{"compound": "ordered In0.25Al0.75Sb", "space_group": "R3m, No. 160", "method": "PET-OMAD-S+D3(BJ) (machine-learned potential)", "atomic volume [Å³ per atom]": 29.4}
{"compound": "intermetallic Pd8ZnIn2", "system": "(110) thin film, about 12 Å thick (on the ordered crystal's own axes)", "method": "DFT (r2SCAN)", "workfunction [eV]": 4.45}
{"compound": "Ba2SrMgO (barium strontium magnesium oxide)", "space_group": "P4/mmm, No. 123", "system": "neutral Ba-on-Mg antisite (Ba_Mg), 30-atom cell, from the pure elements", "method": "DFT (PBEsol)", "formation enthalpy [eV]": 1.20}
{"compound": "RaCoO6At", "space_group": "P312", "system": "(11-20) surface, 10.4 Å film", "method": "DFT-LDA", "remark": "doubtful: the gap is so narrow that the bands may be crossed or inverted", "calculated smallest direct gap [eV]": 0.137}
{"compound": "Cu2Ga2S3Te", "space_group": "C2, No. 5", "system": "As-for-S substitution (As_S) (site 1 of 2), 1 in 12", "method": "DSH", "calculated occupied-unoccupied gap [eV]": 0.000, "largest single-site spin moment (m_max) [μB]": 0.253}
{"compound": "intermetallic ZrNi5Al4(110)", "space_group": "P4/mmm, No. 123", "system": "6.1 Å film", "method": "DFT (PBEsol)", "density of electronic states g(E) within roughly 0.2 eV on either side of the Fermi level [states/eV per atom]": 0.605}
{"compound": "CsTlK2S2 (cesium thallium potassium sulfide)", "space_group": "Pmn21, No. 31", "method": "DFT (PBEsol)", "electron band mass [m_e]": 0.69}
{"compound": "Cd2Hg2ZnTe5 (cadmium mercury zinc telluride)", "space_group": "I-4m2, No. 119", "system": "(100) surface, 9.1 Å film", "method": "BEEF-vdW", "calculated smallest direct gap [eV]": 0.928}
{"compound": "ordered Hg0.4Zn0.6Te(010)", "space_group": "Cm, No. 8", "system": "4.4 Å film", "method": "DFT (r2SCAN)", "electron affinity χ [eV]": 3.41}
{"compound": "Ba5Ga", "space_group": "P4/mmm", "method": "DFT (PBEsol)", "lowest Γ-point phonon frequency excluding acoustic modes (imaginary reported as negative) [cm^-1]": 23.54}
{"compound": "TaRuSi (tantalum ruthenium silicide)", "space_group": "P21/m, No. 11", "method": "MACE-MPA-0 (machine-learned potential)", "lowest Γ-point phonon frequency excluding acoustic modes (imaginary reported as negative) [cm^-1]": 73.16}
{"compound": "Rh3NiGa2", "space_group": "P4/mmm", "method": "DFT (PBEsol)", "density of electronic states g(E) within roughly 0.4 eV on either side of the Fermi level [states/eV per atom]": 0.828, "spin polarization around the Fermi energy [%]": -40.71, "largest single-site spin moment (m_max) [μB]": 0.825}
{"compound": "intermetallic PdCuGa(100)", "space_group": "I4mm, No. 107", "system": "6.2 Å film", "method": "WC", "density of electronic states g(E) within roughly 0.2 eV on either side of the Fermi level [states/eV per atom]": 0.477}
{"compound": "YbAu2", "space_group": "I4/mmm", "system": "(110) surface, 10.3 Å film", "method": "hybrid DFT (HSE06)", "calculated bandgap energy [eV]": 0.00}
{"compound": "Mg2Pt9Sb (magnesium platinum antimonide)", "space_group": "P4/mmm, No. 123", "system": "neutral Mg monovacancy (V_Mg), 24-atom cell, from the pure elements", "method": "DFT (PBEsol)", "formation enthalpy [eV]": 3.52}
{"compound": "intermetallic La5CoSn", "space_group": "P4/mmm, No. 123", "system": "Ni-for-Co substitution (Ni_Co), 1 in 4", "method": "DFT (r2SCAN)", "substitution energy [eV]": -0.57}
{"compound": "Ti6AuAs2 (titanium gold arsenide)", "space_group": "P31m, No. 157", "system": "neutral Ti-on-As antisite (Ti_As), 27-atom cell", "method": "r2SCAN+SOC", "density of electronic states g(E) within roughly 0.4 eV on either side of the Fermi level [states/eV per atom]": 0.881}
{"compound": "intermetallic Mg5Ga4Al4", "space_group": "P-1, No. 2", "system": "neutral Mg monovacancy (V_Mg) (4-fold site), 26-atom cell, from the pure elements", "method": "hybrid DFT (HSE06)", "remark": "doubtful: it includes the strain energy of another functional's geometry", "formation enthalpy [eV]": 1.20}
{"compound": "intermetallic RaMn2Bi2", "space_group": "I4/mmm, No. 139", "system": "neutral Bi-on-Mn antisite (Bi_Mn), 25-atom cell", "method": "DFT (PBEsol)", "average outward relaxation of the first-neighbor shell around the defect [Å]": 0.316, "max. displacement of host atoms [Å]": 0.330}
{"compound": "CdO", "space_group": "Fm-3m", "system": "F substituting for O, 1 in 16", "method": "SevenNet-l3i5 (machine-learned potential)", "substitution energy [eV]": -1.04}
{"compound": "beta-CdC2O4", "system": "Ge-for-C substitution (Ge_C), 1 in 8", "method": "PET-OMat-S+D3(BJ) (machine-learned potential)", "substitution energy [eV]": 0.87}
{"compound": "BaNb4O6 (barium niobium oxide)", "space_group": "P4/mmm, No. 123", "system": "Sn-for-Nb substitution (Sn_Nb) (5-fold site), 1 in 16", "method": "PET-OMAD-S (machine-learned potential)", "substitution energy [eV]": 3.42}
{"compound": "Ti4Mo", "space_group": "P-1", "system": "neutral Ti vacancy (next to 4 Mo and 10 Ti), 30-atom cell, Ti-rich", "method": "DFT (r2SCAN)", "formation enthalpy [eV]": 0.70}
{"compound": "huntite-type LaFe3B4O12", "method": "hybrid DFT (HSE06)", "remark": "not the ground state", "calculated largest Eg near the Fermi energy [eV]": 3.558, "calculated occupied-unoccupied gap [eV]": 3.558, "largest single-site spin moment (m_max) [μB]": 4.208}